Relaxed structures from a DFT study of these cases:
- the Ti-N pair (Ti on Co's site and interstitial N) in Co (Fm-3m); 108-site supercell
- Ti on Co's site in Co (Fm-3m); 108-site supercell
- interstitial N in Co (Fm-3m); 108-site supercell

They can include metastable forms, forms that only their symmetry keeps from distorting, and reference structures, such as a clean host or a free molecule. Many lattices were held, and may come from another functional. Learned potentials proposed many of the starting structures, and made any amorphous part.

A supercell with Ti in place of Co and interstitial N (107 Co, 1 N and 1 Ti atoms, net moment 189.2 μB), relaxed in r2SCAN:
109
Lattice="0 -10.5386 0 -10.5386 0 0 0 0 -10.5386" pbc="T T T"
Ti 0 -8.909 -8.782
Co -7.029 -8.798 -8.782
Co -3.51 -8.798 -8.782
Co -8.645 -7.009 -8.782
Co -5.269 -7.025 -8.782
Co -1.894 -7.009 -8.782
N 0 -6.98 -8.782
Co -7.009 -5.251 -8.782
Co -3.53 -5.251 -8.782
Co 0 -5.126 -8.782
Co -8.768 -3.492 -8.782
Co -5.269 -3.509 -8.782
Co -1.771 -3.492 -8.782
Co -6.999 -1.769 -8.782
Co -3.54 -1.769 -8.782
Co 0 -1.725 -8.782
Co -8.709 -0.061 -8.782
Co -1.829 -0.061 -8.782
Co -5.269 -0.006 -8.782
Co -8.725 -8.811 -6.969
Co -5.269 -8.785 -7.023
Co -1.813 -8.811 -6.969
Co -7.014 -7.023 -7.011
Co -3.525 -7.023 -7.011
Co -5.269 -5.262 -7.02
Co -8.76 -5.243 -7.003
Co -1.779 -5.243 -7.003
Co -7.016 -3.509 -7.019
Co -3.523 -3.509 -7.019
Co 0 -3.492 -7.011
Co -8.768 -1.759 -7.011
Co -5.269 -1.762 -7.014
Co -1.771 -1.759 -7.011
Co 0 -0.061 -6.953
Co -7.012 -0.012 -7.012
Co -3.527 -0.012 -7.012
Co 0 -7.009 -6.888
Co -7.009 -8.783 -5.252
Co -3.53 -8.783 -5.252
Co 0 -8.798 -5.272
Co -8.767 -7.023 -5.257
Co -5.269 -7.019 -5.259
Co -1.771 -7.023 -5.257
Co -7.02 -5.264 -5.264
Co -3.519 -5.264 -5.264
Co 0 -5.251 -5.252
Co -8.776 -3.509 -5.26
Co -5.269 -3.512 -5.264
Co -1.763 -3.509 -5.26
Co -7.017 -1.76 -5.261
Co -3.521 -1.76 -5.261
Co -8.768 -0.012 -5.256
Co -5.269 -0.003 -5.257
Co -1.77 -0.012 -5.256
Co 0 -1.769 -5.243
Co -8.779 -8.785 -3.513
Co -5.269 -8.78 -3.513
Co -1.759 -8.785 -3.513
Co -7.015 -7.019 -3.513
Co -3.524 -7.019 -3.513
Co 0 -7.025 -3.513
Co -8.777 -5.262 -3.513
Co -5.269 -5.259 -3.513
Co -1.762 -5.262 -3.513
Co -7.021 -3.512 -3.513
Co -3.518 -3.512 -3.513
Co 0 -3.509 -3.513
Co -8.77 -1.762 -3.513
Co -5.269 -1.759 -3.513
Co -1.769 -1.762 -3.513
Co -7.014 -0.003 -3.513
Co -3.525 -0.003 -3.513
Co 0 -0.006 -3.513
Co -7.009 -8.783 -1.773
Co -3.53 -8.783 -1.773
Co 0 -8.798 -1.754
Co -8.767 -7.023 -1.769
Co -5.269 -7.019 -1.767
Co -1.771 -7.023 -1.769
Co -7.02 -5.264 -1.762
Co -3.519 -5.264 -1.762
Co 0 -5.251 -1.773
Co -8.776 -3.509 -1.766
Co -5.269 -3.512 -1.762
Co -1.763 -3.509 -1.766
Co -7.017 -1.76 -1.765
Co -3.521 -1.76 -1.765
Co 0 -1.769 -1.783
Co -8.768 -0.012 -1.77
Co -5.269 -0.003 -1.768
Co -1.77 -0.012 -1.77
Co -8.725 -8.811 -0.057
Co -1.813 -8.811 -0.057
Co 0 -7.009 -0.137
Co 0 -0.061 -0.073
Co -5.269 -8.785 -0.003
Co -7.014 -7.023 -0.015
Co -3.525 -7.023 -0.015
Co -5.269 -5.262 -0.006
Co -8.76 -5.243 -0.022
Co -1.779 -5.243 -0.022
Co -7.016 -3.509 -0.007
Co -3.523 -3.509 -0.007
Co 0 -3.492 -0.014
Co -8.768 -1.759 -0.015
Co -5.269 -1.762 -0.012
Co -1.771 -1.759 -0.015
Co -7.012 -0.012 -0.014
Co -3.527 -0.012 -0.014

A supercell with Ti in place of Co and interstitial N (107 Co, 1 N and 1 Ti atoms, net moment 188.2 μB), relaxed in r2SCAN:
109
Lattice="0 -10.5386 0 -10.5386 0 0 0 0 -10.5386" pbc="T T T"
N -8.79 -7.034 -10.53
Co -7.022 -8.802 -8.763
Co -3.498 -8.788 -8.777
Ti -0.028 -8.81 -8.754
Co -5.261 -7.026 -8.772
Co -1.808 -6.986 -8.774
Co -3.524 -5.255 -8.779
Co -0.019 -5.265 -8.763
Co -6.995 -5.239 -8.765
Co -8.783 -3.504 -8.772
Co -5.267 -3.51 -8.781
Co -1.759 -3.511 -8.779
Co -7.011 -1.768 -8.779
Co -3.527 -1.77 -8.775
Co -0.006 -1.741 -8.777
Co -8.742 -0.052 -8.774
Co -5.267 -0.003 -8.779
Co -1.805 -0.049 -8.777
Co -8.756 -7 -8.674
Co -8.742 -8.79 -6.974
Co -5.267 -8.785 -7.023
Co -1.805 -8.787 -6.977
Co -7.012 -7.02 -7.007
Co -3.517 -7.021 -7.012
Co -0.008 -6.986 -6.974
Co -8.776 -5.255 -7.007
Co -5.265 -5.261 -7.02
Co -1.767 -5.265 -7.015
Co -7.018 -3.508 -7.02
Co -3.517 -3.512 -7.021
Co -0.003 -3.511 -7.023
Co -8.778 -1.76 -7.012
Co -5.268 -1.761 -7.021
Co -1.766 -1.762 -7.016
Co -7.022 -0.01 -7.015
Co -3.519 -0.01 -7.016
Co -0.005 -0.049 -6.977
Co -7.011 -8.785 -5.258
Co -3.527 -8.789 -5.255
Co -0.006 -8.788 -5.284
Co -8.777 -7.02 -5.264
Co -5.26 -7.022 -5.267
Co -1.77 -7.021 -5.266
Co -7.016 -5.259 -5.268
Co -3.515 -5.26 -5.267
Co -0.003 -5.255 -5.258
Co -8.778 -3.504 -5.267
Co -5.265 -3.508 -5.269
Co -1.762 -3.512 -5.265
Co -7.017 -1.759 -5.267
Co -3.516 -1.759 -5.266
Co -0.007 -1.77 -5.255
Co -8.778 -0.014 -5.266
Co -5.268 -0.005 -5.265
Co -1.766 -0.01 -5.264
Co -8.783 -8.792 -3.521
Co -5.267 -8.783 -3.515
Co -1.759 -8.785 -3.515
Co -7.009 -7.02 -3.525
Co -3.515 -7.022 -3.522
Co -0.01 -7.026 -3.521
Co -8.777 -5.253 -3.525
Co -5.263 -5.262 -3.519
Co -1.762 -5.261 -3.517
Co -7.018 -3.506 -3.519
Co -3.513 -3.508 -3.517
Co -0.001 -3.51 -3.515
Co -8.778 -1.759 -3.522
Co -5.265 -1.757 -3.517
Co -1.762 -1.761 -3.514
Co -7.018 -0.005 -3.517
Co -3.517 -0.005 -3.514
Co -0.003 -0.003 -3.515
Co -8.776 -7.019 -1.874
Co -6.995 -8.799 -1.787
Co -3.524 -8.785 -1.771
Co -0.019 -8.802 -1.76
Co -5.257 -7.02 -1.773
Co -1.775 -7.02 -1.77
Co -3.514 -5.259 -1.766
Co -7.003 -5.246 -1.78
Co -0.017 -5.239 -1.787
Co -8.777 -3.5 -1.773
Co -5.263 -3.506 -1.764
Co -1.762 -3.508 -1.764
Co -7.016 -1.758 -1.766
Co -3.515 -1.759 -1.765
Co -0.003 -1.768 -1.771
Co -8.776 -0.019 -1.77
Co -5.265 -0.005 -1.764
Co -1.767 -0.01 -1.761
Co -8.756 -8.89 -0.026
Co -5.261 -8.792 0.001
Co -1.808 -8.79 -0.04
Co -6.909 -7.019 -0.006
Co -3.518 -7.02 -0.005
Co -0.108 -7 -0.026
Co -5.257 -5.253 -0.006
Co -1.775 -5.255 -0.006
Co -8.776 -5.152 -0.006
Co -7.009 -3.5 -0.006
Co -3.515 -3.504 -0.004
Co -0.01 -3.504 0.001
Co -8.777 -1.762 -0.005
Co -5.26 -1.759 -0.004
Co -1.77 -1.76 -0.004
Co -0.008 -0.052 -0.04
Co -7.012 -0.019 -0.006
Co -3.517 -0.014 -0.004

A supercell with Ti in place of Co and interstitial N (107 Co, 1 N and 1 Ti atoms, net moment 188 μB), relaxed in r2SCAN:
109
Lattice="0 -10.5386 0 -10.5386 0 0 0 0 -10.5386" pbc="T T T"
Co -7.025 -8.799 -8.782
Co -3.495 -8.787 -8.782
Ti -0.006 -8.77 -8.782
Co -8.735 -7.117 -8.782
Co -5.259 -7.038 -8.782
Co -1.818 -6.991 -8.782
N -8.782 -5.273 -8.782
Co -6.903 -5.255 -8.782
Co -3.527 -5.257 -8.782
Co -0.116 -5.294 -8.782
Co -5.258 -3.501 -8.782
Co -1.764 -3.5 -8.782
Co -8.788 -3.396 -8.782
Co -7.005 -1.755 -8.782
Co -3.521 -1.757 -8.782
Co -0.012 -1.718 -8.782
Co -8.74 -0.036 -8.782
Co -5.259 0 -8.782
Co -1.805 -0.03 -8.782
Co -8.738 -8.791 -6.974
Co -5.262 -8.79 -7.024
Co -1.8 -8.779 -6.979
Co -6.998 -7.047 -6.998
Co -3.52 -7.023 -7.013
Co -0.021 -6.999 -6.96
Co -5.259 -5.264 -7.011
Co -1.777 -5.264 -7.009
Co -7.004 -3.493 -7.004
Co -3.517 -3.506 -7.019
Co -0.019 -3.492 -7.01
Co -5.265 -1.757 -7.02
Co -1.766 -1.752 -7.019
Co -8.779 -1.745 -7.012
Co -7.017 -0.007 -7.014
Co -3.514 -0.005 -7.014
Co -0.005 -0.033 -6.982
Co -8.776 -5.277 -6.91
Co -7.01 -8.792 -5.253
Co -3.523 -8.787 -5.254
Co -0.002 -8.784 -5.281
Co -8.773 -7.034 -5.251
Co -5.264 -7.029 -5.259
Co -1.768 -7.02 -5.258
Co -7.012 -5.269 -5.255
Co -3.517 -5.265 -5.256
Co -8.78 -3.504 -5.257
Co -5.267 -3.51 -5.263
Co -1.764 -3.508 -5.262
Co -7.022 -1.757 -5.263
Co -3.515 -1.758 -5.265
Co -0.004 -1.761 -5.257
Co -8.778 -0.007 -5.258
Co -5.266 -0.008 -5.261
Co -1.765 -0.004 -5.264
Co -0.009 -5.257 -5.247
Co -0.008 -10.536 -3.513
Co -8.784 -8.795 -3.513
Co -5.266 -8.791 -3.513
Co -1.756 -8.785 -3.513
Co -7.014 -7.032 -3.513
Co -3.518 -7.029 -3.513
Co -0.003 -7.031 -3.513
Co -8.778 -5.265 -3.513
Co -5.263 -5.269 -3.513
Co -1.769 -5.261 -3.513
Co -7.022 -3.51 -3.513
Co -3.517 -3.506 -3.513
Co -0.004 -3.506 -3.513
Co -8.783 -1.754 -3.513
Co -5.267 -1.759 -3.513
Co -1.763 -1.758 -3.513
Co -7.016 -0.009 -3.513
Co -3.517 -0.007 -3.513
Co -7.01 -8.792 -1.772
Co -3.523 -8.787 -1.772
Co -8.773 -7.034 -1.775
Co -5.264 -7.029 -1.767
Co -1.768 -7.02 -1.768
Co -7.012 -5.269 -1.771
Co -3.517 -5.265 -1.769
Co -0.009 -5.257 -1.779
Co -8.78 -3.504 -1.769
Co -5.267 -3.51 -1.762
Co -1.764 -3.508 -1.764
Co -7.022 -1.757 -1.763
Co -3.515 -1.758 -1.761
Co -0.004 -1.761 -1.769
Co -8.778 -0.007 -1.768
Co -5.266 -0.008 -1.764
Co -1.765 -0.004 -1.762
Co -0.002 -8.784 -1.745
Co -8.738 -8.791 -0.051
Co -0.021 -6.999 -0.066
Co -8.776 -5.277 -0.116
Co -5.262 -8.79 -0.002
Co -1.8 -8.779 -0.046
Co -6.998 -7.047 -0.028
Co -3.52 -7.023 -0.013
Co -5.259 -5.264 -0.015
Co -1.777 -5.264 -0.017
Co -7.004 -3.493 -0.021
Co -3.517 -3.506 -0.007
Co -0.019 -3.492 -0.016
Co -5.265 -1.757 -0.006
Co -1.766 -1.752 -0.007
Co -8.779 -1.745 -0.014
Co -7.017 -0.007 -0.011
Co -3.514 -0.005 -0.012
Co -0.005 -0.033 -0.044
